Calculated properties

At the r²SCAN level, zirconium incorporated on the silicon sublattice neighboring the oxygen self-interstitial in low quartz (silica) (total magnetic moment 0 μB for q = 0 and 1 μB for q = -1) (remark: a lower electronic state was found; such energies were too low in their lab check) shows a vertical electron photoionization energy of the defect in charge state -1 of 6.13 eV and a classical (Franck-Condon) emission energy for radiative hole capture at charge -1 of 0.48 eV. According to r²SCAN, a rhodium interstitial defect in zinc-blende gallium arsenide (total magnetic moment 1 μB for q = 0 and 0 μB for q = -1) (remark: such energies were too low in their lab check) has a vertical electron photoionization energy of the defect in charge state -1 of 0.51 eV and a classical (Franck-Condon) emission energy for radiative hole capture at charge -1 of 0.44 eV.